When a Si atom (in Cl4Si2; bonded to 3 Cl and Si) of the adsorbed product of the step O-Si(SiCl3)Cl2* + H → O-Si(SiCl3)Cl* + HCl (earlier: Si2Cl6 binds at O-H and loses Cl as HCl; SiCl3 = trichlorosilyl) on hydroxylated α-cristobalite SiO2(101) (single silanols, 4.9 OH/nm²) (surface coverage 0.61 nm⁻²) is calculated with PBEsol ΔSCF on r²SCAN+rVV10 geometries (remark: not checked against measurements; the product may have lower forms), the Si 2p3/2 core-level shift (CLS) from the line of Si with bonds to 3 Cl and to Si in gas-phase Si2Cl6 is -0.83 eV. When the (In_Hf + N_O) complex in monoclinic hafnium dioxide (charge +4, at a 3-fold site of O, C1 symmetry, local vibrational mode: the 3rd highest of 3) is calculated with PBEsol at r²SCAN's lattice (remark: its lab check passed, but had no case like this; the structure may be metastable in r2SCAN), the harmonic vibrational frequency is 867 cm-1. We ran optB88-vdW//rev-vdW-DF2 on RuO(CH2CHCHCH2)* → RuO* + CH2CHCHCH2* on Ru(0001) (remark: the same calculation in rev-vdW-DF2 missed its lab check) and found that its energy barrier for the surface reaction from the adsorbed initial state is 0.70 eV. We ran r²SCAN on an In atom (bonded to 6 O; 3.10 Å from the defect) at interstitial H (charge -1; as a hydroxyl; nearest metals In at 2.5 Å, Ga at 2.6 Å, In at 2.8 Å, In at 2.8 Å and Zn at 2.9 Å) in amorphous InGaZnO4 of low density (5.53 g/cm³) (remark: such values missed their lab check, which had only other elements; a learned potential made the glass; it may ionize in a larger cell; metals trap two of the electrons, and in HSE06 such forms are almost never as stable as charge +1) and found that its ¹¹⁵In NQCC (C_Q) is -99 MHz and its ηQ is 0.67. We ran r²SCAN on an O atom (bonded to 4 In; 3.24 Å from the defect) at an O vacancy holding one H (charge -1; as H on metal; the missing O was bonded to 4 In; nearest metals In at 2.2 Å, In at 2.2 Å, In at 2.2 Å, In at 2.3 Å and In at 3.6 Å) in a-InGaZnO (In:Ga:Zn = 10:1:1) (remark: such values missed their lab check; a learned potential made the glass; it may ionize in a larger cell; metals trap two of the electrons, and in HSE06 such forms are almost never as stable as charge +1) and found that its ¹⁷O NMR quadrupolar coupling parameter C_Q is -0.63 MHz and its ηQ is 0.79. We ran CCSD(T)//ωB97X-D3(BJ) on the gas-phase dissociative ionization e⁻ + SiBr(NMe2) → Si(NMe2) + Br⁺ + 2 e⁻ (remark: not checked against measurements) and found that its thermodynamic threshold energy at 0 K is 15.44 eV. We ran transition-state theory on r²SCAN+rVV10 on the reaction [C4H9S]* + MoOF4 → F* + [C4H9S]MoOF3* at a full inhibitor layer of butanethiol (bound by BuSH → C4H9S* + ½ H2; 5.9 per nm²), less one molecule per cell, on clean Mo(110) surface (surface cell area 1.54 nm², p = 10 Pa) (remark: not checked against measurements; a structure isn't fully relaxed; from a constrained structure, not a true saddle; the adsorbed precursor is ionized, so this holds only at about one per cell; the top may be a constrained point on the way into the layer; with estimated vibrations) and found that its log10 of the net turnover frequency in s⁻¹ at 250 °C, neglecting competing reactions is 4.2, its log10 of the net turnover frequency in s⁻¹ at 400 °C, neglecting competing reactions is 4.2 and its log10 of the net turnover frequency in s⁻¹ at 550 °C, neglecting competing reactions is 4.1. We ran GGA-PBEsol on the band of the rock of SiH3 bonded to C (mixed with the motion of the slab's own bonds; skeletal bend at C bonded to four Si; the lower in wavenumber of 2 such; one mode per cell) at the reacting site after the step SiH4(g) → SiH3* + H* (at the two atoms of one dimer (bare Si and bare C)) on Si(001)-2×1 surface without adsorbates (simulation cell of 2.4 nm²) (remark: not checked against measurements; the product may have lower forms) and found that its absolute IR intensity A per cell (E-field perpendicular to the surface) is 0.1 km/mol. When a pair of oxygen interstitials in copper in Fm-3m (108-atom host supercell) is calculated with PBEsol on rescaled r²SCAN geometries (remark: not checked against measurements), the E_bind for the most energetically favourable geometry found (positive if bound) is 0.316 eV. We ran RPBE//r²SCAN+rVV10 on the reaction HF(g) → HF(surface, split or whole) on fluorinated monoclinic ZrO2(-111) (restructured, F-bearing) after a surface uptake of 6.0 HF nm⁻² (cell area 1.33 nm²) (remark: not checked against measurements; a rebuilt layer, which a real surface needn't reach) and found that its cumulative average reaction energy up to this coverage, starting from zero is -0.74 eV and its coverage-averaged reaction energy, 4.5 nm⁻² → this coverage is -0.84 eV. When Br adatom on clean W(110) (coverage of 0.88 nm⁻²) is calculated with r²SCAN+rVV10, the q_ads (Bader, net) is -0.53 e, the change in work function on adsorption (ΔΦ) is -0.22 eV and the absolute Hirshfeld spin moment of the adsorbate is 0.00 Bohr magnetons. When the reaction H2* → 2 H* on Ir(111) precovered with 16.5 Si per nm² (1.03 nm² cell) is calculated with rev-vdW-DF2 (remark: this method missed its lab check on clean surfaces' barriers; the layer has a lower arrangement that the search missed; the layer is metastable), the reverse activation barrier from the separately adsorbed products is 1.81 eV and the transition-state energy relative to the gas-phase reactant is 0.63 eV. We ran PBEsol ΔSCF on HSE06 geometries on an O atom (bonded to 3 Hf at 2.07 to 2.31 Å and 1 Ti at 2.67 Å; bonded to the added Ti; 1.6 Å into the amorphous HfO2 from the interface) at Ti on Hf's site (charge -4; spin moment 2 μB; at the interface) in a stack of a-HfO2 on a-SiO2 (remark: atoms' shifts narrowly missed their lab check; one small model of the interface; includes a wider rearrangement of the stack; atoms move off their sites) and found that its initial-state term of the O 1s XPS chemical shift, measured from the mean peak position within the amorphous HfO2 layer of the model without the defect is -1.03 eV and its O 1s CLS, screening part (ref. mean line inside defect-free a-HfO2) is -0.20 eV.